r2SCAN+rVV10 gives a neutral tungsten vacancy (site 2 of 3) in trigonal W3SnS7Se (P3m1, No. 156) (36-atom supercell) a D(E) averaged from about 0.4 eV below to about 0.4 eV above EF of 0.088 states/eV per atom.
PBEsol gives a tungsten substitutional on zirconium (site 2 of 2) in tetragonal zirconium niobium carbide (Zr4NbC5) (I4/mmm, No. 139) (12.5% W doping) a D(E) averaged from about 0.4 eV below to about 0.4 eV above EF of 0.286 states/eV per atom.
LDA gives V substituting for Ti in TiS (P63/mmc) (1 in 18) a D(E) averaged from about 0.4 eV below to about 0.4 eV above EF of 0.661 states/eV per atom.
HSE06 gives monoclinic NbW3Se6Te2 (Pm, No. 6) a D(E) averaged from about 0.4 eV below to about 0.4 eV above EF of 0.199 states/eV per atom.
r2SCAN gives neutral interstitial hydrogen in orthorhombic Ti3Co5 intermetallic (Pbam, No. 55) (32-atom supercell) (remark: doubtful) a D(E) averaged from about 0.4 eV below to about 0.4 eV above EF of 0.645 states/eV per atom, a DOS spin polarization near EF of -3.62 % and a largest on-site spin moment of 1.531 μB.
r2SCAN+rVV10 predicts that a neutral Mo vacancy in MoMnGaC (P63mc) (32-atom cell) has a D(E) averaged from about 0.4 eV below to about 0.4 eV above EF of 0.391 states/eV per atom, a DOS spin polarization near EF of -31.07 %, a M_tot per cell of 18.05 μB and a largest on-site spin moment of 2.646 μB.
r2SCAN+D3(BJ) gives Cd substituting for Zn (4-fold site) in Y2AgZn3Ga4 (P-4m2) (1 in 12) a D(E) averaged from about 0.4 eV below to about 0.4 eV above EF of 0.318 states/eV per atom.
LDA gives a neutral gallium vacancy (site 1 of 3) in tetragonal Sr2PtZn3Ga4 intermetallic (P-4m2, No. 115) (30-atom supercell) a D(E) averaged from about 0.4 eV below to about 0.4 eV above EF of 0.450 states/eV per atom.